Calculated properties

Task: estimate the HSE03 result for Mg$_{3}$RhCd$_{2}$ [P4/mmm].
Answer: theoretical band gap 0.00 eV

Task: estimate the HSE06 hybrid DFT result for Ca$_{8}$AgPd$_{3}$ [P422].
Answer: theoretical band gap 0.00 eV